Compound & Space group & System & Theory & Formation enthalpy [eV] \\
\hline
Sr$_{4}$IrO$_{6}$ & R$\bar{3}$c & V$_{O}$ (q = 0) center, O-rich chemical potentials & r2SCAN & 4.21 \\